Formula	System	Method	Remark	Mode-averaged phonon-defect scattering rate at ν = 0.5 THz [ns⁻¹]	Mode-averaged phonon-defect scattering rate at ν = 1 THz [ns⁻¹]	Mode-averaged phonon-defect scattering rate at ν = 1.5 THz [ns⁻¹]	Mode-averaged phonon-defect scattering rate at ν = 2 THz [ns⁻¹]
InAs	Y_In defect, charge q = 0, n_def = 1×10²⁰ cm⁻³	PBEsol (partly with r²SCAN force constants) + T-matrix and Boltzmann transport	the same calculation in r2SCAN missed its lab check; the host's gap nearly or wholly closes in this functional	0.46	27	48	24